Calculated properties

Task: estimate the r2SCAN result for Ge self-diffusion along the Σ9 (221)[1-10] symmetric tilt grain boundary in diamond-cubic Ge (charge 0) (remark: not checked against measurements).
Answer: Em of the Ge vacancy along [1-10] 0.33 eV, Em of the Ge vacancy along [11-4] 0.52 eV and Ge self-interstitial Em ∥ [11-4] 1.13 eV